[PBE] W₅Ni₄Sb₄ [I4/m, tetragonal]: volume per atom = 16.7 Å3/atom